First-principles data

Calculations on the (101) surface of LaYMn4Ge4 in P4/mmm (ending in 2 Ge over 2 Mn) with r2SCAN yield a μ_loc (topmost Mn atoms) of 3.96 μ_B.
Calculations on the orthorhombic CrSnO₄(100) surface in Cmmm (outermost layer O, subsurface CrSnO₂) with r2SCAN yield a μ_loc (topmost Cr atoms) of 1.88 μ_B.
Calculations on the cubic ZrCo₄Zn(100) surface in F4̄3m (outermost layer a half layer of Zn, subsurface 2 Co) with r2SCAN yield a μ_loc (topmost Co atoms) of 1.80 μ_B and a μ_loc (topmost Zr atoms) of 0.43 μ_B.
Calculations on the orthorhombic Y₂Co₂Cu(011) surface in Immm (outermost layer a half layer of Cu, subsurface Co) with r2SCAN yield a μ_loc (topmost Co atoms) of 1.58 μ_B.
Calculations on the monoclinic Mg₂V₄O₉(110) surface in C2/c (outermost layer a half layer of Mg₂O₃, subsurface V₂O₃) with r2SCAN yield a μ_loc (topmost V atoms) of 0.93 μ_B.
With r2SCAN+rVV10, we obtain for the triclinic FeC₆H₂O₄N₂·2H₂O(110) surface in P1̄ (outermost layer 2 H, subsurface O and FeC₆H₂O₄N₂) a μ_loc (topmost Fe atoms) of 3.56 μ_B.
With r2SCAN+U, we obtain for the spinel MgFe₂O₄(310) surface (outermost layer a half layer of FeO₂, subsurface O) a μ_loc (topmost Fe atoms) of 3.65 μ_B.
Calculations on the orthorhombic EuPdCd(001) surface in Pnma (outermost layer Cd, subsurface Pd) with r2SCAN yield a μ_loc (topmost Eu atoms) of 6.85 μ_B.
Calculations on the triclinic C₂₄H₁₈CuN₂O₈(100) surface in P1̄ (outermost layer H (out of C₂H₂), subsurface O, C, 2 H (out of CH₂), a half layer of C, C (out of CH₂), O, C₂H (out of C₂H₂) and C₂O) with r2SCAN+rVV10 yield a μ_loc (topmost Cu atoms) of 0.65 μ_B.
With r2SCAN, we obtain for the orthorhombic GdLuO₃(100) surface in Pnma (outermost layer 2 O, subsurface GdO) a μ_loc (topmost Gd atoms) of 6.81 μ_B.
Calculations on the orthorhombic VSe₅(010) surface in Cmcm (outermost layer 2 Se, subsurface Se) with r2SCAN+rVV10 yield a μ_loc (topmost V atoms) of 1.23 μ_B.
With r2SCAN, we obtain for the tetragonal EuRu₂Ge₂(103) surface in I4/mmm (outermost layer Ru, subsurface Ge) a μ_loc (topmost Eu atoms) of 6.80 μ_B.
Calculations on the tetragonal Co₄Ga(101) surface in I4/m (outermost layer a half layer of Ga, subsurface Co) with r2SCAN yield a μ_loc (topmost Co atoms) of 1.96 μ_B.
With r2SCAN, we obtain for the 1T-LiTiS₂(101̄0) surface (outermost layer S, subsurface LiTi) a μ_loc (topmost Ti atoms) of 0.23 μ_B.
With r2SCAN+rVV10, we obtain for the (011) surface of Ba4Fe3Se10 in P21/c (ending in Ba over Se) a μ_loc (topmost Fe atoms) of 3.50 μ_B.
With r2SCAN, we obtain for the orthorhombic ScMn₂(001) surface in Cmcm (outermost layer a half layer of Mn, subsurface Sc) a μ_loc (topmost Mn atoms) of 4.12 μ_B.
With r2SCAN+U+rVV10, we obtain for the (001) surface of Rb2WCl6 in C2/m (ending in RbCl3 over W) a μ_loc (topmost W atoms) of 1.25 μ_B.
Calculations on the ThCr2Si2-type PrCo₂P₂(103) surface (outermost layer Co, subsurface P) with r2SCAN (remark: 4f moments left out) yield a μ_loc (topmost Co atoms) of 1.15 μ_B.
Calculations on the (110) face of orthorhombic NaNpO₂(CO₃) in Pmn2₁ (outermost layer Na, subsurface O) with r2SCAN yield a μ_loc (topmost Np atoms) of 1.52 μ_B.
Calculations on the monoclinic FeNi₂(100) surface in C2/m (outermost layer FeNi, subsurface 2 Ni) with r2SCAN yield a μ_loc (topmost Ni atoms) of 0.87 μ_B and a μ_loc (topmost Fe atoms) of 3.26 μ_B.
With r2SCAN+U, we obtain for the hexagonal MnInO₃(101̄1) surface in P6₃/mmc (outermost layer a half layer of In, subsurface 2 O) a μ_loc (topmost Mn atoms) of 3.15 μ_B.
With r2SCAN+rVV10, we obtain for the rock-salt EuS(110) surface (outermost layer a half layer of EuS, subsurface EuS) a μ_loc (topmost Eu atoms) of 6.81 μ_B.
Calculations on the tetragonal Ni₈Ir(100) surface in I4/mmm (outermost layer 3 Ni, subsurface Ni₂Ir) with r2SCAN yield a μ_loc (topmost Ni atoms) of 0.98 μ_B and a μ_loc (topmost Ir atoms) of 0.87 μ_B.
With r2SCAN, we obtain for the (110) surface of L12 TaCo3 in Pm-3m (ending in half a plane of Co over TaCo) a μ_loc (topmost Co atoms) of 1.70 μ_B.